MoCp adsorbed on Mo(110) by rev-vdW-DF2 => shortest Mo_ads–Mo_surf distance 2.40 Å, d_min(C–Mo), adsorbate C to surface Mo 2.17 Å, molybdenum–carbon bond length in the adsorbate 2.57 Å, longest C-C bond length in the adsorbate 1.49 Å